{"formula": "HfN", "sg": "P63/mmc", "experimental value": "HfN (Fm-3m): bulk modulus = 260 GPa", "xc": "PET-OMat-S (machine-learned potential)", "bulk elastic modulus [GPa]": 239}
{"formula": "YF3", "sg": "R-3c", "xc": "RPBE", "remark": "doubtful", "computed electronic band gap [eV]": 7.25}
{"formula": "monoclinic O3RbTa", "sg": "C2/m", "case": "+1.2% uniaxial strain along [010]", "xc": "PBEsol", "remark": "doubtful", "harmonic mean of the directional hole effective masses [m_0]": 5.284}
{"formula": "ClIInNa", "sg": "P4/mmm", "case": "on the lattice of NaLiClI", "xc": "revPBE", "computed electronic band gap [eV]": 0.00}
{"formula": "MgZnHfSiO6", "sg": "R3", "xc": "PBE", "formation energy [eV atom⁻¹]": -2.62}
{"formula": "GeH8Pb", "sg": "Amm2", "xc": "PBEsol", "formation energy [eV atom⁻¹]": 0.21}
{"formula": "GeO5Y2", "sg": "C2/c", "case": "-2.4% biaxial strain in the (100) plane", "xc": "PET-OMat-S (machine-learned potential)", "strain energy [meV/atom]": 6.525, "average of the two in-plane principal stresses (tension taken as positive) [GPa]": -3.022}
{"formula": "In3Al3PAs5", "sg": "P3m1", "xc": "PBE", "cell volume per atom [Å³ per atom]": 25.9}
{"formula": "GeO6SnZn2", "sg": "R3", "case": "-1.6% biaxial strain in the (0001) plane", "xc": "PBEsol", "me* [m_0]": 0.21}
{"formula": "Al2AsIn2Sb3", "sg": "Pmm2", "case": "+1.6% biaxial strain in the (100) plane", "xc": "PBE", "frequency of the lowest Γ-point optical mode (negative values denote imaginary frequencies) [cm^-1]": 40.61}
{"formula": "Ba2OS", "sg": "R-3m", "case": "+2% biaxial strain in the (0001) plane, other dimensions held", "xc": "PET-OMat-S (machine-learned potential)", "strain energy [meV/atom]": 7.548, "average of the two in-plane principal stresses (tension taken as positive) [GPa]": 2.138}
{"formula": "Li16N8OSb2", "sg": "R-3", "xc": "SevenNet-l3i5 (machine-learned potential)", "remark": "without LO-TO splitting", "maximum zone-center phonon frequency (no LO-TO splitting) [cm^-1]": 700}
{"formula": "Co", "sg": "Fm-3m", "experimental value": "bulk modulus = 187 GPa (fcc)", "xc": "PBEsol", "bulk elastic modulus [GPa]": 241}
{"formula": "Sb5As3", "sg": "Cm", "xc": "PBE", "cell volume per atom [Å³ per atom]": 28.7}
{"formula": "HfN3Nb2", "sg": "P-3m1", "xc": "PBEsol", "formation energy [eV atom⁻¹]": -1.43}
{"formula": "Fe3Co6GeSi2", "sg": "P-3m1", "xc": "PBEsol", "unit cell dimension a [Å]": 3.945, "lattice parameter c [Å]": 9.673, "density ρ [g/cc]": 8.278, "mean nearest-neighbour (NN) spacing [Å]": 2.394}